First-principles data

Q: What does PBEsol give for WPO4F (C2/c) (remark: doubtful: the cells may be in different spin or electronic states, so their differences needn't come from the stated change)?
A: The unit-cell parameter a is 7.002 angstrom, the lattice parameter b is 7.990 angstrom, the cell length c is 7.459 angstrom and the angle β between the conventional lattice vectors a and c is 116.8 deg.

Task: estimate the r²SCAN result for an I dopant on a S site (I_S) (site 2 of 3) in Cu3PS4 (Pmn2_1) (6.25% I).
Answer: unit-cell parameter a 7.258 angstrom, lattice parameter b 6.320 angstrom, cell length c 6.197 angstrom, average distance from the dopant site to its 4 nearest neighbors 2.627 angstrom and change in cell volume per atom 3.632 %

Task: estimate the r²SCAN result for wolframite-type InVO4 (P2/c).
Answer: unit-cell parameter a 4.745 angstrom, lattice parameter b 5.635 angstrom, cell length c 4.953 angstrom, theoretical density 5.766 g/cc, average distance from each atom to its closest neighbor 1.839 angstrom and angle β between the conventional lattice vectors a and c 92.22 deg
Experimentally, InVO4 (phase not stated) has a density of 4.61 g/cm³ (crystalline phase).

Q: What does PBEsol give for Co substituting for Cr in Cr (Im-3m) (6.25% Co) (remark: doubtful)?
A: The unit-cell parameter a is 2.816 angstrom, the average distance from the dopant site to its 8 nearest neighbors is 2.454 angstrom and the change in cell volume per atom is 0.096 %.

Task: estimate the r²SCAN result for Sr3Ti2RhO9 (P-3m1).
Answer: unit-cell parameter a 5.525 angstrom and cell length c 6.774 angstrom

Q: What does r²SCAN give for a Zr dopant on a Fe site (Zr_Fe) (next to 8 Fe) in D03 Fe3Ga (1 in 24)?
A: The unit-cell parameter a is 5.849 angstrom, the average distance from the dopant site to its 8 nearest neighbors is 2.612 angstrom and the change in cell volume per atom is 2.852 %.

Q: What does r2SCAN+D3(BJ) give for a Cl dopant on a S site (Cl_S) (next to 1 Ta and 2 V) in Ta2WVS8 (Pmm2) (1 in 16)?
A: The unit-cell parameter a is 3.257 angstrom, the lattice parameter b is 12.24 angstrom, the cell length c is 5.638 angstrom, the average distance from the dopant site to its 3 nearest neighbors is 2.493 angstrom and the change in cell volume per atom is -0.032 %.

Task: estimate the r²SCAN result for a Co dopant on a Rh site (Co_Rh) (site 2 of 2) in BaRh2Si2 (P2_1/c) (6.25% Co).
Answer: unit-cell parameter a 7.909 angstrom, lattice parameter b 6.696 angstrom, cell length c 7.662 angstrom, average distance from the dopant site to its 4 nearest neighbors 2.260 angstrom and change in cell volume per atom -0.799 %